Simulation summary

| Crystal | Space group | System | Method | Remark | Result |
|---|---|---|---|---|---|
| tetragonal Ca2La4As3N2 | I4/mmm | neutral antisite La on the Ca sublattice, 33-atom simulation cell | DFT (LDA) | - | electronic DOS in a window of about ±0.4 eV centered on the Fermi energy 0.252 states/eV per atom |
| tetragonal ZrTi2Fe3(110) surface | P4/mmm | 8.4 Å thick | DFT-PBEsol | - | WF 4.35 eV |
| hexagonal SrGaSi(11-20) surface | P-6m2 | 10.4 Å thick | HSE12s | doubtful: it includes the strain energy of another functional's geometry | surface energy γ 0.86 J/m2 |
| monoclinic La6CO5(010) surface | C2/m | 10.9 Å thick | HISS | - | calculated bandgap energy 0.00 eV |
| D022 NbPd3 | - | - | DFT (LDA) | - | electronic DOS in a window of about ±0.4 eV centered on the Fermi energy 0.521 states/eV per atom |
| trigonal Cd4Hg2Se3Te3 | P3m1 | neutral Te interstitial, 36-atom supercell, elemental reference states | PET-OMat-S (machine-learned potential) | - | E_form 1.47 eV |
| rhombohedral VSe2H | R3m | 2D sheet, 1-layer slab | rVV10 | - | cleavage energy 0.45 J/m2 |
| zincblende AlP | - | - | GFN1-xTB (tight binding) | - | average volume per atom 21.5 Å3/atom |
| tetragonal TaPt(110) surface | P4/mmm | 9.9 Å thick | BEEF-vdW | doubtful: it includes the strain energy of another functional's geometry | surface energy γ 2.55 J/m2 |
| trigonal Ru5Co7 | P3m1 | Ni-for-Ru substitution (site 4 of 5), 20% Ni substitution | DFT-PBEsol | - | electronic DOS in a window of about ±0.4 eV centered on the Fermi energy 1.186 states/eV per atom; spin polarization around the Fermi energy -16.20 %; total spin magnetic moment of the cell 9.274 Bohr magnetons; highest spin moment of any atom 1.668 Bohr magnetons |
| cubic MnO2 | Fd-3m | neutral Mn vacancy, O-rich limit, 24-atom supercell | DFT (LDA) | not the ground state; doubtful: it includes the strain energy of another functional's geometry | E_form 1.68 eV |
| rhombohedral TiTa2Nb3C3 | R3 | neutral Ti vacancy, 36-atom simulation cell | HISS | - | electronic DOS in a window of about ±0.4 eV centered on the Fermi energy 0.357 states/eV per atom |
| monoclinic LuO2(010) surface | C2/m | 7.1 Å thick | DFT-HSE06 | - | electron affinity (EA) 1.37 eV |
| AlGeTe3 | - | neutral Ge vacancy in a sheet, 40-atom simulation cell | DFT-HSE06 | doubtful | electron affinity (EA) 5.54 eV |
| monoclinic InB4Sb5 | Cm | neutral antisite In on the Sb sublattice (next to 3 B), 30-atom simulation cell | OFR2 | - | electronic DOS in a window of about ±0.4 eV centered on the Fermi energy 0.148 states/eV per atom |
| PtAg3 | Pm-3m | Cu substituting for Pt, 1 in 8 | rSCAN | - | electronic DOS in a window of about ±0.4 eV centered on the Fermi energy 0.263 states/eV per atom |
| SrPdAs | P63/mmc | (11-20) surface, 8.5 Å film | BLYP | - | electronic DOS in a window of about ±0.2 eV centered on the Fermi energy 0.857 states/eV per atom |
| tetragonal Nb3Si2 | P4/mbm | Cd-for-Nb substitution (4-fold site), on 1 of 18 sublattice sites | PET-MAD-S 1.6 (machine-learned potential) | - | substitution energy E_sub 1.84 eV |
| full-Heusler MnCo2Al | - | As-for-Al substitution, on 1 of 8 sublattice sites | DFT-r2SCAN | - | cell parameter a 5.667 Å; average distance from the impurity site to the 8 nearest atoms 2.420 Å; relative change in volume per atom 0.290 % |
| triclinic MnVP2O8F2 | P-1 | neutral P vacancy, 28-atom simulation cell | DFT-r2SCAN | doubtful | average outward movement of the atoms coordinating the defect site 0.278 Å; max. displacement of host atoms 0.561 Å |
| hexagonal WAl5 | P6322 | Li-for-W substitution, on 1 of 8 sublattice sites | r²SCAN+SOC | doubtful | substitution energy E_sub 1.66 eV |
| trigonal Sr3HfGe2O9 | P-3m1 | P-for-O substitution (next to 1 Ge and 1 Hf), on 1 of 27 sublattice sites | r²SCAN+D3(BJ) | - | substitution energy E_sub 8.21 eV |
| cubic Sc2ZnO4 | Fd-3m | - | DFT-PBEsol | - | static dielectric constant κ 16.9 |
| tetragonal Y5Sc4In4 | I4/m | - | DFT (LDA) | - | electronic DOS in a window of about ±0.4 eV centered on the Fermi energy 1.174 states/eV per atom |